First-principles data

NaO (sodium oxide) (Immm, no. 71), (010)-oriented surface, 9.7 Å film by DFT (r2SCAN) → specific surface energy 0.57 J m-2
PbZnSe2 (lead zinc selenide) (P6_3mc, no. 186), 2D sheet, 1 layer by vdW-DF2 (remark: doubtful: it includes the strain energy of another functional's geometry) → formation enthalpy -0.38 eV/atom
Y3Fe2B2N3 (I4/mmm, no. 139), (100)-oriented surface, 6.8 Å film by DFT (r2SCAN) → DOS within ~0.2 eV of EF 0.361 states/eV per atom, spin polarization near the Fermi level -32.25 %, max. atomic spin moment ms 2.589 μB
Zr3Te (zirconium telluride), (110)-cut slab, about 10 Å thick, with S for the outermost Te by HISS → theoretical electronic band gap 0.00 eV
In5PAs2Sb2 (I-4m2, no. 119), (100)-oriented surface, 6.6 Å film by DFT (r2SCAN) → specific surface energy 0.55 J m-2
Ca2Cu2Sn (C2/c), (100) surface, 14.1 Å film by DFT (PBEsol) → specific surface energy 0.93 J m-2
NbNi2Al (P63/mmc), Cd substituting for Al, 1 in 8 by r2SCAN+SOC → ΔE_sub 1.98 eV
Sc-Zn-In compound ScZnIn2, (001)-cut slab, about 7 Å thick ({0001} on the underlying hexagonal axes) by DFT (PBEsol) → workfunction 3.98 eV